First-principles data

Task: estimate the HSEsol result for SiGeC2 (Cm) (remark: doubtful: it includes the strain energy of another functional's geometry).
Answer: energy of mixing ΔE$_{mix}$ (reference states: SiC and GeC, both in space group P63mc) 5.494 meV per atom